Computed values

With r2SCAN with semicore states, we obtain for an O atom (bonded to 1 In, 2 Ga and 1 Zn at 1.87 to 2.22 Å) in InGaZnO4 (amorphous, quench rate = 270 K/ps) (sample 5, generated by quenching, no defect introduced) (remark: such values missed their lab check; a learned potential made the glass) a quadrupole coupling C_Q of ¹⁷O of 4.04 MHz.

Calculations on a parallel bilayer of WSe2 sliding from AbA BcB to AbA CaC stacking (sites lettered from the bottom, anions in capitals) with optB86b-vdW (remark: not checked against measurements; sensitive to the choice of valence shells) yield an energy of a shear domain wall (Frenkel-Kontorova model) of 0.937 eV/nm, an energy of a tensile domain wall (Frenkel-Kontorova model) of 1.464 eV/nm and a width of a tensile domain wall (Frenkel-Kontorova model) of 6.50 nm.

Calculations on CCHCHCHCC adsorbed on Ir(111) precovered with 5.8 O per nm² (1.03 nm² cell) with rev-vdW-DF2 (remark: this method missed its lab check on clean surfaces) yield a formation energy (against CH4(g) and H2(g)) of 7.33 eV and a change in adsorption energy from the clean surface (positive if weaker) of 1.06 eV.

Calculations on the aqueous equilibrium [Ca(OH)(H2O)6]⁺ + H2O ⇌ [Ca(OH)2(H2O)6] + H⁺ with r2SCAN-D4/SMD//B3LYP-D4 with no outer waters and a literature proton hydration energy (remark: the same calculation in ωB97M-V/SMD missed its lab check; the method's mean absolute error on like measurements is 4.0 log units) yield a pKa at 25 °C of 15.0.

Calculations on single Mo atom on free-standing ML 1H-TaS2 with one empty S column (as adsorbed) with rev-vdW-DF2 (remark: the same calculation in r2SCAN+rVV10 missed its lab check) yield a distance from the sheet's mid-plane of 1.48 Å.

Calculations on the Σ83 (119)[1-10] symmetric tilt grain boundary in fcc Au with r2SCAN meta-GGA (remark: this method missed its lab check; may include another fault beside the boundary; a lower structure may exist; may depend on the cell's size) yield a grain boundary energy of 0.289 J/m² and an excess volume per area of 0.23 Å.

With r2SCAN meta-GGA, we obtain for the asymmetric 61.9° grain boundary (1 -5 5)/(-7 -1 1) (Σ17) in CsCl-type OsAl a radius of the largest interstitial hole, to the nearest nucleus of 2.27 Å.

Calculations on the gas-phase dissociative ionization e⁻ + AlMe(SH) → AlMe + SH⁺ + 2 e⁻ with PBE0-D3(BJ)//ωB97X-D3(BJ) (remark: not checked against measurements) yield a thermochemical threshold energy at 0 K of 13.06 eV.

With rev-vdW-DF2 on r2SCAN+rVV10 geometries, we obtain for one molybdenum atom on an unsupported 1T-SnS2 monolayer with two sulfur vacancies, one on each side, at the closest possible distance (remark: the same calculation in r2SCAN+rVV10 missed its lab check) an energy relative to the free atom (at the transition state for passing through) of -4.33 eV and an energy relative to an adatom on the pristine sheet (at the transition state for passing through) of 0.41 eV.

With rev-vdW-DF2, we obtain for the reaction Rh(CH3C(O)CHC(CH2)O)(acac)2* → Rh(acac)2* + CH3C(O)CHC(CH2)O* on Si-terminated MnP-type RhSi(011) (axes b < a < c) (acac: acetylacetonate) (remark: the barrier may be too low, as DFT didn't follow the whole path; the saddle is mainly another motion than the bond's breaking) a Rh-O distance in the transition state (breaking bond) of 2.98 Å, a magnitude of the transition state's imaginary frequency (rigid slab) of 35 cm-1, a net Bader charge on the adsorbate in the transition state of -2.62 e and a zero-point correction to the forward barrier of -0.04 eV.

With ωB97M-V/C-PCM//B3LYP-D4, we obtain for the aqueous cleavage of the Si-N bond of Si(NH2)3-NH2 (a cluster model of silicon nitride) by NH2OH (by its O) (plus 3 explicit H2O, etchant conc. 1 M, proceeding associatively) (remark: this method missed its lab check; the change with temperature is unreliable; ωB97M-V's Si-N barriers are far below those from measured etch rates) a log10 of the Eyring rate per bond in s⁻¹ (80 °C, 1 mol/L of etchant) of 0.1.

Calculations on the gas-phase reaction BBr3(NH3) → BBr3 + NH3 with ωB97M-V//PBE0-D3(BJ) (remark: this method missed its lab check) yield a bond dissociation enthalpy at 298 K of 112.3 kJ/mol, a Gibbs energy of reaction at 298 K and 1 bar of 67 kJ/mol, a Gibbs energy of reaction at 500 K and 1 bar of 36 kJ/mol and a Gibbs energy of reaction at 700 K and 1 bar of 6 kJ/mol.

With HSE06 hybrid DFT, we obtain for wurtzite Al0.75Sc0.25N alloyed with B at 12.5% of the cation sites (zero pressure, one Al30Sc12B6N48 SQS) (remark: the same calculation in r2SCAN+rVV10 missed its lab check) an electromechanical coupling kt² of 22.0 %.

Calculations on P42/nmc-phase Hf0.5Zr0.5O2 with 3.12% La and 3.12% Al cation substitution, compensated by vacancies on 1.56% of the O sites (zero pressure, one Hf15Zr15LaAlO63 SQS) with DFT-LDA (remark: the same calculation in r2SCAN+rVV10 missed its lab check; the tetragonal cell is distorted, and is tetragonal only on average; the cell is held, and may deform if free) yield a mean static permittivity (at fixed strain) of 37.0, a lowest principal static permittivity (at fixed strain) of 28.2, a middle principal static permittivity (at fixed strain) of 35.8 and a highest principal static permittivity (at fixed strain) of 47.0.

With PBEsol on HSE06 geometries, we obtain for a C dopant on an O site in ferroelectric orthorhombic HfO2 (charge -1, spin 1/2, on the O site with 4 Hf at a mean 2.18 Å, about C1 symmetry, nucleus: O with 4 Hf at 2.14 to 2.25 Å, 2.52 Å from the atom with the most spin) (remark: the electron may be partly the host's own) an isotropic ¹⁷O hyperfine coupling a of -23.8 MHz, an axial ¹⁷O hyperfine coupling b (A∥ = a + 2b) of -10.6 MHz, a quadrupole coupling eQVzz/h of ¹⁷O of 1.10 MHz and a net spin on the atom (in its Voronoi cell) of 0.072 electrons.

Calculations on an O atom (bonded to 2 In and 2 Zn; 3.24 Å from the defect) at an O vacancy (charge 0; the missing O was bonded to 2 In and 2 Zn; nearest metals In at 1.4 Å, Zn at 2.1 Å, In at 2.7 Å, Zn at 3.2 Å and Zn at 3.3 Å) in amorphous In-Zn-O with In:Zn = 1:3 with r2SCAN meta-GGA (remark: not checked against measurements; a learned potential made the glass; includes a lasting rearrangement of the glass; with the core hole its sign may differ) yield an initial-state O 1s binding-energy shift (relative to its element's mean in the defect-free film) of 0.54 eV and an initial-state O 1s binding-energy shift (relative to the same atom without the defect) of -0.04 eV.